Computed values

Within DFT-HSE06, LiScAlBiO6 (R3) (uniaxial strain ∥ [1-100]: -3%) is found to have a calculated E_gap of 2.81 eV.
Within DFT-PBEsol, Li3AgGe2O6 (P21) is found to have a bulk modulus B of 72 GPa.